Computed values

Formula; Space group; Case; Functional; ΔEf [eV per atom]; expt.
Bi2Sn2Se2S3; Pnma; no spin; r²SCAN+rVV10; -0.45; -
Li9Si2; R-3m, #166; -; GGA-PBE; -0.19; -
Ba2EuSbO6; I4/m, #87; -; r²SCAN+rVV10; -2.83; -
ordered Rb0.5Na0.5BeF3; Immm, #71; -; r2SCAN meta-GGA; -3.33; -
W2Mo3Te6Cl6; Cm, #8; -; r²SCAN+rVV10; -0.67; -
Cu3MnFeS4; I-42m, #121; -; r2SCAN meta-GGA; -0.50; -
MnFeF6; C2/m; -; r²SCAN+U; -2.67; -
LaAuSi; P213, #198; -; r2SCAN meta-GGA; -0.85; -
Ta5Ir2B13; P-6m2, #187; -; GGA-PBE; -0.52; -
Nb7O14I8; C2/m; no spin; r²SCAN+rVV10; -2.13; -
UO2(SeO3); P21/m; -; r²SCAN+rVV10; -2.23; formation enthalpy = -1522.2 kJ/mol (298.15 K)
ordered Cs0.75Na0.25Sn; Cmcm, #63; -; r2SCAN meta-GGA; -0.38; -
NaSr4SnSi2; I4/mcm, #140; -; r2SCAN meta-GGA; -0.54; -
AgScTe2; P3m1, #156; -; HSE06 hybrid DFT; -0.95; -
GdNiZnGa3; Cmcm, #63; -; r2SCAN meta-GGA; -0.53; -
AsSeI; R-3m, #166; -; optB86b-vdW; -0.15; -